Calculated properties

rhombohedral Ga6NP4As in R3, no. 146 was studied in GGA-PBEsol, where its second-order elastic constant C33 equals 201.1 GPa, its second-order elastic constant C44 equals 43.71 GPa, its maximum phonon frequency at Γ (simulation cell) equals 503.7 cm^-1, its VRH Poisson's ratio equals 0.250, its empirical Vickers hardness estimate equals 8.196 GPa and its longitudinal sound speed in the polycrystalline material equals 5.900 km/s. In2AlGaSe6 in P1 was studied in vdW-DF2, where its electron effective mass m* equals 0.13 m₀. Within optB88-vdW, orthorhombic Ti2W2CN in Imm2, no. 44 is found to have an E_form of -0.7 eV atom⁻¹. Within HSE, tetragonal SbSO in I4/mmm, no. 139 (remark: doubtful) is found to have a theoretical energy gap of 0.4 eV. Within HSE, monoclinic Sn3Si6C in Cm, no. 8 is found to have a theoretical energy gap of 0.5 eV. Within PET-OMat-S (machine-learned potential), tetragonal CdHgZn2S4 in I-42m, no. 121 is found to have a bulk modulus K of 59 GPa. rhombohedral ScTaN2 in R3m, no. 160 was studied in GGA-PBEsol, where its E_form equals -1.7 eV atom⁻¹. Within GAM, AlB2-type BaGa2 in P6/mmm, no. 191 is found to have a volume of 32 Å^3/atom. Mg2Si in Fm-3m (-2.4% uniaxial strain along [001]) was studied in GGA-PBEsol, where its energy difference ΔE with respect to the unstrained lattice equals 4.339 meV/atom and its applied uniaxial stress (σ > 0 for tension) equals -2.736 GPa. trigonal AlBP2 in P3m1, no. 156 was studied in rev-vdW-DF2, where its volume equals 16 Å^3/atom. orthorhombic Ga2AlIn4P7 in Imm2, no. 44 was studied in HSE, where its theoretical energy gap equals 2.0 eV. hexagonal Sc5C3N in P63mc, no. 186 was studied in SOGGA, where its volume equals 15 Å^3/atom. Within r²SCAN, Mo2RhPt in Pmmm is found to have an electrical resistivity at 300 K of 19 uOhm cm. Within GGA-PBEsol, trigonal KLiCdTe2 in P3m1, no. 156 is found to have an electron effective mass m* of 0.13 m₀. hexagonal ZrWN2 in P-6, no. 174 was studied in GGA-PBEsol, where its bulk modulus K equals 296 GPa. Within PET-OMAD-S (machine-learned potential), tetragonal BaMgAl in I4/mmm, no. 139 (uniaxial [110] strain of +1%) is found to have a volume of 31 Å^3/atom.